## the Si adatom on Si-terminated W5Si3-type W5Si3(110), ideal cut
RPBE results
remark: not checked against measurements; another, rearranged cut of this plane is lower
300 °C effective formation energy referred to the bulk crystal at stoichiometry: 0.87 eV

## the gas-phase ion-pair formation e⁻ + La(OH)3 → La(OH)2⁺ + OH⁻ + e⁻
PBE0-D3(BJ)//ωB97X-D3(BJ) results
remark: not checked against measurements
0 K thermochemical threshold energy: 8.39 eV

## AgAlLi2 in F-43m, r2SCAN lattice parameters and atomic positions
GGA-PBEsol results
Fermi velocity averaged over the Fermi surface: 10.4 ×10⁵ m/s

## gas-phase DEA pathway of CF3CF2CH3 with CH3CF2⁻ as the ionic fragment and CF3 as the neutral fragment, parent molecule: 1,1,1,2,2-pentafluoropropane
ωB97M-V//ωB97X-D3(BJ) results
remark: not checked against measurements
0 K thermochemical threshold energy: 3.41 eV

## a-In–Ga–Zn–O with cation ratio In:Ga:Zn = 2:2:1, In atom (bonded to 6 O; 3.92 Å from the defect) at interstitial H (charge -1; as H on metal; nearest metals Zn at 1.9 Å, In at 1.9 Å, In at 2.1 Å, In at 3.2 Å and In at 3.3 Å)
LAK on r2SCAN geometries results
remark: such values missed their lab check, which had only other elements; a learned potential made the glass; usually not the lowest form at this charge
indium-115 quadrupolar coupling C_Q: -218 MHz

## gaseous W(CO)(NO), name: carbonyl(nitrosyl)tungsten
ωB97M-V//ωB97X-D3(BJ) results
remark: the quartet is spin-contaminated, so the true gap may differ much
electronic energy difference E(quartet) − E(doublet): 0.15 eV

## amorphous indium-gallium oxide (1:5 In:Ga), O vacancy (charge +1; the missing O was bonded to 3 Ga; nearest metals Ga at 1.7 Å, Ga at 2.7 Å, Ga at 2.7 Å, Ga at 3.2 Å and Ga at 3.3 Å)
HSE results
remark: not checked against measurements; a learned potential made the glass
excess energy over the mean of the next higher and next lower charge states (positive means never the ground state): 1.26 eV

## gas-phase reaction AuMe3(PF3) → AuMe3 + PF3
a collision-limit estimate on CCSD(T)//PBE0-D3(BJ) results
remark: not checked against measurements
log10 k_∞ (s⁻¹), upper bound, 200 °C: 6.6
log10 k_∞ (s⁻¹), upper bound, 300 °C: 8.6
log10 k_∞ (s⁻¹), upper bound, 400 °C: 10.0

## bixbyite O3Y2, silicon–oxygen complex (Si_Y–O_i), charge +1, on the Y site with 6 O at 2.25 to 2.33 Å, atom: Si with 4 O at 1.65 to 1.75 Å, part of the defect
r2SCAN ΔSCF results
remark: such values missed their lab check; the frozen core may make Si's shifts 10 to 20% too large
Si 2p XPS chemical shift vs. Si on the Y site (q = +1): 0.51 eV
initial-state component of the Si 2p XPS chemical shift, referenced to silicon substituting for yttrium in the +1 charge state: 0.51 eV
final-state contribution to the Si 2p core-level shift relative to Si on the Y site in charge state +1: 0.00 eV

## V_O defect in a stack of a-Al2O3 sandwiched between Ru(0001) electrodes, 3-fold Al-coordinated site in a-Al2O3, 7.1 Å from the electrode's outermost plane at interface 1, 10.5×10¹³ cm⁻²
LAK results
remark: one site in one model; includes a wider rearrangement of the stack; far spins add noise; not checked against measurements
formation energy at the Fermi energy of the electrode, using the O2 molecule as the chemical potential reference: 3.84 eV
oxygen scavenging energy of this site, with the O ending as an interstitial in the electrode interior (negative = favorable): 4.86 eV
interface segregation energy of O from this site, nearer interface (negative if favourable): 0.85 eV

## gaseous NS⁺, singlet, cation of: nitrogen monosulfide
ωB97X-D3(BJ) results
net Hirshfeld charge on the N atom: 0.15 e
net Hirshfeld charge on the S atom: 0.85 e

## In2S3 analogue of monolayer α-In2Se3, at -4% biaxial strain, uniform polarization reversal at fixed lattice, at the transition state
r2SCAN+rVV10 results
remark: not checked against measurements
min. In-S bond length (In CN 4): 2.38 Å
largest In-S separation within the 4-atom coordination shell of In: 2.49 Å
min. In-S bond length (In CN 6): 2.49 Å
largest In-S separation within the 6-atom coordination shell of In: 2.80 Å

## Ru in P63/mmc, adsorbed atomic F on the (0001) surface, unreconstructed, with the A step (close-packed, with a square microfacet), on the vicinal (01-19) surface with terraces 10.5 Å wide on average, between A and B steps in turn, one F per 8.1 Å of step, with F in the terrace's middle, in an fcc hollow, bonded to 3 Ru of the terrace
GGA-PBEsol results
height relative to the unrelaxed terrace: 1.57 Å
minimum F-Ru distance: 2.23 Å

## reaction RhCp(CO)* → Rh(Cp)* + CO* on Si-terminated MnP-type RhSi(011) (axes b < a < c)
r2SCAN+rVV10//rev-vdW-DF2 results
remark: this method puts whole depositions too far uphill
ΔE_rxn (species adsorbed separately): -0.08 eV

## a-In–Ga–Zn–O with cation ratio In:Ga:Zn = 1:3:2, O atom (of a hydroxyl; neighbours Ga at 1.94 Å (which has 5 O), Ga at 2.00 Å (5 O); H at 0.971 Å; 0.97 Å from the defect) at an O vacancy holding two H (charge +2; as one H on metal and a hydroxyl; the missing O was bonded to 1 In, 1 Ga and 2 Zn; nearest metals Ga at 1.7 Å, Zn at 2.1 Å, Zn at 2.3 Å, In at 2.8 Å and Ga at 3.5 Å)
r²SCAN results
remark: such values missed their lab check; a learned potential made the glass
¹⁷O quadrupole coupling constant (C_Q): 7.61 MHz
quadrupolar asymmetry: 0.63

## Cu replacing Ru at the Σ9 (221) symmetric tilt boundary about [1-10] in CsCl-type RuAl, most stable site, solute coverage of 1 atom per 0.80 nm²
r²SCAN results
shortest Cu-Al distance from the solute: 2.62 Å
shortest Cu-Ru distance from the solute: 2.75 Å
Bader charge of the copper solute: -0.50 e
volume of the Voronoi polyhedron around the Cu solute: 14.2 Å3

## the reactant complex of the gas-phase insertion Al(CH3CH(CH3)O)(CH3)2 + SiH2 → Al(CH3CH(CH3)O)(SiH2CH3)(CH3), singlet
ωB97M-V//ωB97X-D3(BJ) results
remark: not checked against measurements
enthalpy relative to the separated reactants at 298 K: -58.1 kJ/mol

## substitutional F on the Ni site 4.4 Å below the Ni-terminated δ-Ni2Si(100) surface, axes chosen so that b < a < c
r2SCAN+rVV10 on rescaled rev-vdW-DF2 geometries results
remark: the same calculation in rev-vdW-DF2 missed its lab check on pure metals; the clean slab may be magnetic
formation energy of substitutional F on the Ni site, with μ_F from gas-phase HF − ½ H2 and μ_Ni from ferromagnetic bulk Ni: 3.23 eV

## amorphous HfO2 with 6.7 OH groups/nm², surface O atom (bonded to O and 3 Hf; 4.6 Å below the adsorbate-free surface's top heavy atom; one of 2 alike) beside reacted ClF3 (split into ClF (with no bond to the surface) and 2 × F (on Hf)), 0.84 nm⁻² coverage
r2SCAN on r2SCAN+rVV10 geometries results
remark: one small patch, and a learned potential made the glass; other products may be lower
Bader charge on O in the ground state: -0.68 e
highest minus lowest initial-state O 1s core-level shift (CLS) among like atoms: 0.35 eV

## SiH3 adsorbed on H-terminated Si(100)-(2×1) with one H per dimer atom, 0.85 intact molecules per nm²
r2SCAN+rVV10 results
remark: a bond of the surface opens
adsorption-induced change in vacuum level, ΔE_vac: 0.02 eV
adsorbate magnetic moment, Hirshfeld spin analysis, magnitude: 0.10 Bohr magnetons

## gas-phase dissociative electron attachment e⁻ + WO2(OMe) → WO(OMe) + O⁻
B2GP-PLYP-D3(BJ)//ωB97X-D3(BJ) results
remark: not checked against measurements
0 K thermochemical threshold energy: 6.05 eV

## Os in P63/mmc, freestanding 3.02-nm-thick (0001)-oriented thin film, 14 ML thick
PBEsol on rescaled r2SCAN geometries results
N(E_F): 0.628 states/(eV atom)

## complexation reaction [LaF(H2O)8]²⁺ + F⁻ → [LaF2(H2O)6]⁺ + 2 H2O in water
ωB97M-V/SMD//B3LYP-D4 with no outer waters results
remark: this method missed its lab check; the method's mean absolute error on like measurements is 8.1 log units
log10 of the association constant at 25 °C: 13.9
standard-state reaction Gibbs free energy (25 °C): -79.1 kJ/mol

## gas-phase dissociative electron attachment e⁻ + In(C5Me5)Me → In(C5Me5)⁻ + CH3
r2SCAN-D4//ωB97X-D3(BJ) results
remark: not checked against measurements
0 K thermochemical threshold energy: 0.40 eV